Computed values

trigonal CoNiCu4 (P3m1, #156) by r²SCAN -> total magnetic moment per atom 0.42 μ_B/atom